Compound  Symmetry  Case  Functional  Remark  Result
orthorhombic Ti5Ga3  Cmmm  -  r2SCAN  -  density of states within about 0.2 eV of the Fermi level 0.850 states/eV per atom
beta-tellurium trioxide  -  uniaxial [0001] strain of -2.4%  r2SCAN  -  electron effective mass 0.55 m_e
monoclinic Ta2NbSbO10  Pm  +1.5% equibiaxial strain in (010)  PBEsol  -  volume 17.1 Å³/atom
tetragonal Ba2CuInO3S  P4/nmm  +3% shear, axes [110] and [001]  PBEsol  doubtful: the cells may differ in a second way, such as a distortion that only some of them made, so their differences needn't come from the stated change  energy relative to the unstrained cell 2.084 meV/atom